Simulation summary

Q: What does DFT-PBEsol give for substitutional Nb on the Mo site in WMoO6 (P4cc, tetragonal) (1 in every 4 substituted) (remark: doubtful: the cells may differ in a second way, such as a distortion that only some of them made, so their differences needn't come from the stated change)?
A: The lattice constant a is 5.317 Å and the change in volume per atom is 4.611 %.

Task: estimate the DFT-PBEsol result for Li4AlTaO6 (Amm2, orthorhombic).
Answer: lattice constant a 3.965 Å, lattice constant b 10.33 Å, lattice constant c 6.177 Å, density 4.356 g/cm³, mean distance to the nearest neighbour 1.871 Å and shortest distance between two atoms 1.740 Å

Q: What does r2SCAN+D3(BJ) give for neutral Si on the W site (site 2 of 3) in WSiC2 (P3m1, trigonal) (48-atom cell, chemical potentials of the pure elements)?
A: The defect formation energy is -0.9 eV.

Q: What does DFT-PBEsol give for the (11-20) surface of thallium indium disulfide-II (R-3m, rhombohedral) (5.8 Å thin film)?
A: The ionization energy is 4.8 eV.

Q: What does DFT-r2SCAN give for a neutral Mo-on-Se antisite in 2H-MoSe2 (P63/mmc) (24-atom cell)?
A: The calculated gap between filled and empty levels is 0.143 eV.

Task: estimate the DFT-PBE result for Al5P3Sb2 (Cm) (remark: doubtful).
Answer: mean electron mass 0.37 m_e

Q: What does r2SCAN+rVV10 give for a sheet of Mo4S3Te5 (Pm, monoclinic) (1-layer) (remark: doubtful)?
A: The work function is 5.1 eV.

Q: What does DFT (LDA) give for a sheet of 1T-PtSe2 (P-3m1) (4 layers)?
A: The work function is 5.1 eV.